rhombohedral Cr4 Ge2 O9 (No. 155), element: O | r2SCAN+U | mean binding energy of oxygen in the interstices: 2.84 eV/atom | volumetric strain ΔV/V<sub>0</sub> due to filling with O: 11.2 % | energy of the O-filled structure relative to competing phases: 28 meV atom⁻¹